Calculated properties

Within r²SCAN, tetragonal NbPt<sub>9</sub>Al<sub>2</sub> [P4/mmm, #123] is found to have an ε″ (interband, 0.5 eV) of 28, an ε″ (interband, 0.75 eV) of 33, an ε″ (interband, 1 eV) of 32, an ε″ (interband, 1.25 eV) of 37, an ε″ (interband, 1.5 eV) of 34 and an ε″ (interband, 2 eV) of 38. rhombohedral La<sub>2</sub>Pt<sub>6</sub>SnB [R-3m, #166] was studied in r²SCAN, where its ε″ (interband, 3 eV) equals 10 and its ε″ (interband, 5 eV) equals 8.2. Within r²SCAN, orthorhombic BaCu<sub>2</sub>Si<sub>3</sub> [Cmcm, #63] is found to have an ε″ (interband, 3 eV) of 15 and an ε″ (interband, 5 eV) of 7.0. Within r²SCAN, orthorhombic Mo<sub>2</sub>C [Pnnm, #58] is found to have an ε″ (interband, 0.5 eV) of 67, an ε″ (interband, 0.75 eV) of 40, an ε″ (interband, 1 eV) of 36, an ε″ (interband, 1.25 eV) of 41, an ε″ (interband, 1.5 eV) of 29 and an ε″ (interband, 2 eV) of 22. Pt2Cu5B [Pbam] was studied in r²SCAN, where its ε″ (interband, 3 eV) equals 9.4 and its ε″ (interband, 5 eV) equals 6.0. Within r²SCAN, orthorhombic Mn<sub>7</sub>C<sub>3</sub> [Pnma, #62] is found to have an ε″ (interband, 0.5 eV) of 56, an ε″ (interband, 0.75 eV) of 41, an ε″ (interband, 1 eV) of 32, an ε″ (interband, 1.25 eV) of 27, an ε″ (interband, 1.5 eV) of 24 and an ε″ (interband, 2 eV) of 21. Within r²SCAN, orthorhombic CaGaAs [Pnma, #62] is found to have an ε″ (interband, 0.5 eV) of 22, an ε″ (interband, 0.75 eV) of 9.4, an ε″ (interband, 1 eV) of 5.1, an ε″ (interband, 1.25 eV) of 3.7, an ε″ (interband, 1.5 eV) of 4.0 and an ε″ (interband, 2 eV) of 14. orthorhombic Ta<sub>2</sub>AuZn [Cmm2, #35] was studied in r²SCAN, where its ε″ (interband, 0.5 eV) equals 58, its ε″ (interband, 0.75 eV) equals 49, its ε″ (interband, 1 eV) equals 42, its ε″ (interband, 1.25 eV) equals 40, its ε″ (interband, 1.5 eV) equals 29 and its ε″ (interband, 2 eV) equals 20. trigonal AgAuTa<sub>2</sub>S<sub>4</sub> [P-3m1, #164] was studied in r²SCAN, where its ε″ (interband, 3 eV) equals 5.6 and its ε″ (interband, 5 eV) equals 8.7. LaRh2GaGe [I4mm] was studied in r²SCAN, where its ε″ (interband, 3 eV) equals 9.2 and its ε″ (interband, 5 eV) equals 8.8. tetragonal Sc<sub>2</sub>CoGa<sub>8</sub> [P4/mmm, #123] was studied in r²SCAN, where its ε″ (interband, 3 eV) equals 19 and its ε″ (interband, 5 eV) equals 8.9. Within r²SCAN, hexagonal La<sub>2</sub>Ag<sub>6</sub>Ga<sub>3</sub> [P-62m, #189] is found to have an ε″ (interband, 3 eV) of 7.1 and an ε″ (interband, 5 eV) of 7.0. Within r²SCAN, Er2CoSi2 [C2/m] is found to have an ε″ (interband, 3 eV) of 12 and an ε″ (interband, 5 eV) of 9.1. Within r²SCAN, rhombohedral Zr<sub>2</sub>CS [R3m, #160] is found to have an ε″ (interband, 0.5 eV) of 21, an ε″ (interband, 0.75 eV) of 39, an ε″ (interband, 1 eV) of 41, an ε″ (interband, 1.25 eV) of 30, an ε″ (interband, 1.5 eV) of 20 and an ε″ (interband, 2 eV) of 13. rhombohedral ZnAlF<sub>6</sub> [R-3, #148] was studied in r²SCAN, where its ε″ (interband, 3 eV) equals 0.35 and its ε″ (interband, 5 eV) equals 0.02. Within r²SCAN, orthorhombic Ba<sub>2</sub>Zn<sub>2</sub>In [Cmmm, #65] is found to have an ε″ (interband, 0.5 eV) of 56, an ε″ (interband, 0.75 eV) of 44, an ε″ (interband, 1 eV) of 27, an ε″ (interband, 1.25 eV) of 20, an ε″ (interband, 1.5 eV) of 19 and an ε″ (interband, 2 eV) of 13. Ba2RhCu [R3m] was studied in r2SCAN+rVV10, where its ε″ (interband, 3 eV) equals 7.4 and its ε″ (interband, 5 eV) equals 3.0. cubic Sc<sub>6</sub>Zn<sub>23</sub>Ge [Fm-3m, #225] was studied in r²SCAN, where its ε″ (interband, 3 eV) equals 18 and its ε″ (interband, 5 eV) equals 8.7. Within r²SCAN, cubic MgAu<sub>2</sub>Al [Fm-3m, #225] is found to have an ε″ (interband, 3 eV) of 4.5 and an ε″ (interband, 5 eV) of 2.6. tetragonal La<sub>2</sub>ZrPt<sub>4</sub>Ge<sub>3</sub> [P-4m2, #115] was studied in r²SCAN, where its ε″ (interband, 3 eV) equals 12 and its ε″ (interband, 5 eV) equals 9.2. SrRhPd2Ga4 [R-3m] was studied in r²SCAN, where its ε″ (interband, 3 eV) equals 7.8 and its ε″ (interband, 5 eV) equals 6.9. Sr2Pd12P7 [P-3] was studied in r²SCAN, where its ε″ (interband, 3 eV) equals 6.7 and its ε″ (interband, 5 eV) equals 6.8. Within r2SCAN+rVV10, monoclinic La<sub>6</sub>SbAs<sub>3</sub>P<sub>2</sub> [C2/m, #12] is found to have an ε″ (interband, 3 eV) of 8.8 and an ε″ (interband, 5 eV) of 7.5. Within r²SCAN, tetragonal Ca<sub>2</sub>Pd<sub>3</sub>PtAl<sub>4</sub> [P-4m2, #115] is found to have an ε″ (interband, 3 eV) of 4.7 and an ε″ (interband, 5 eV) of 5.4.